Crystal  Space group  System  Functional  Result
Sc3ZrN4  Cmmm  spin-orbit: if heavy  phonons alone in r2SCAN, at 300 K  phonon-limited resistivity at 300 K in r2SCAN, with any correction for spin-orbit coupling 11.16 μΩ cm; mean free path of electrons at 300 K in r2SCAN, with any correction for spin-orbit coupling 15.9 nm
Li3BiTe  I4/mmm  spin-orbit: if heavy  the Boltzmann equation for a metal (on r2SCAN's electron-phonon coupling, with PBEsol's spin-orbit correction)  phonon-limited resistivity at 300 K in r2SCAN, with any correction for spin-orbit coupling 45.44 μΩ cm; phonon-limited resistivity at 300 K along the best direction 30.47 μΩ cm; ratio of the highest to the lowest resistivity by direction 85.29; mean free path of electrons at 300 K in r2SCAN, with any correction for spin-orbit coupling 7.6 nm; Drude lifetime of the electrons at 300 K in r2SCAN, with any correction for spin-orbit coupling 7.3 fs; resistivity at 300 K of a square wire 8 nm wide in r2SCAN, with any correction for spin-orbit coupling 53.0 μΩ cm